First-principles data

| Formula | Symmetry | Case | Functional | Remark | Result | lab value |
|---|---|---|---|---|---|---|
| BaTeS3 | Pnma | N on S's site, site 8d at 0.12 0.51 0.84 | r²SCAN+rVV10 with HSE06 band edges | - | unpaired electron number in the q = +3 state 0.00; unpaired electron number in the q = +2 state 1; unpaired electron number in the q = 0 state 1; unpaired electron number in the q = -1 state 0.00 | - |
| CuPt-ordered In2AsP | R3m | Mg on In's site, site 3a at 0 0 0.5 | DD-RSH-CAM | - | trap level E_t − E_v (0/-1) 0.02 eV; trap depth E_c − E_t (0/-1) 0.84 eV | - |
| K4ThMo4O16 | I41/a | - | r2SCAN | - | convex hull distance ΔE_hull 0.0 meV atom⁻¹; cohesive energy per atom 5.59 eV atom⁻¹; calculated density 3.85 g/cm³; formation energy per atom including spin-orbit coupling -2.502 eV atom⁻¹ | K4ThMo4O16 (tetragonal scheelite superstructure): density = 3.89 g/cm³ (single crystal, from lattice constants, X-ray) |
| cubic BaSnO3 | - | Va_{O} | r²SCAN with HSE06 band edges | further charges may be stable | 0–0 transition energy for hole capture starting from charge state +1 2.32 eV; reorganisation energy λ for hole capture by a centre of charge +1 0.78 eV; avg. phonon energy (h⁺ capture at q = +1) 50 meV; lower bound on the electron–phonon coupling strength (Huang–Rhys S) for hole capture at defect charge +1 15.4; classical hole capture barrier (q = +1) 0.76 eV; PL band maximum ħω_max for radiative capture of a VBM hole in charge state +1 1.54 eV | - |
| AgInS2 | R-3m | (10-11) surface, ending in half a plane of Ag over S, from the bulk band edges | r2SCAN | - | VBM depth below vacuum 5.69 eV | - |
| Cs2CdSn3Se8 | P212121 | N_{Se}, Wyckoff position 4a (0.02, 0.11, 0.74) | r²SCAN+rVV10 with HSE06 band edges | further charges may be stable | E_ZPL (electron capture, initial charge 0) 1.00 eV; d_FC (electron capture, initial charge state 0) 0.50 eV; average phonon energy for electron capture in charge state 0 25 meV; lower-bound estimate of the Huang–Rhys parameter S for electron trapping in charge state 0 19.8; classical activation energy for non-radiative electron capture by a centre of charge 0 0.12 eV; peak emission energy E_em for electron capture at charge 0 (if radiative) 0.50 eV | - |
| (100)-oriented orthorhombic ZnSiN2 surface | Pna21 | N-terminated, with ZnSi, N and N beneath | r2SCAN | - | shift of the outer N atoms toward the vacuum, relative to the slab midplane -0.02 Å | - |
| Ag2MgSiSe3S | Cm | Ni_{Mg} | r²SCAN with HSE06 band edges | - | emission linewidth at 300 K for hole capture by the -1 charge state 0.25 eV | - |
| (10-10)-oriented hcp Y surface | - | Y-terminated, with Y beneath | r2SCAN | - | atom-projected moment m of the Y atoms closest to the surface 0.29 Bohr magnetons | - |
| double perovskite Ba2InNbO6 | - | In_{Ba} | HSE06 | - | trap level E_t − E_v (+1/-1) 2.49 eV; trap depth E_c − E_t (+1/-1) 2.63 eV | - |
| (001)-oriented SrRhPt surface | Imma | terminated by half a layer of Pt, with Sr beneath | r2SCAN | - | surface energy per unit area 1.41 J/m2 | - |
| Bi6MgO8(SO4)2 | C2 | Al_{Mg} | r²SCAN with HSE06 band edges | - | trap level E_t − E_v (+1/0) 3.79 eV; trap depth E_c − E_t (+1/0) 0.51 eV; trap level E_t − E_v (0/-1) 3.92 eV; trap depth E_c − E_t (0/-1) 0.38 eV | - |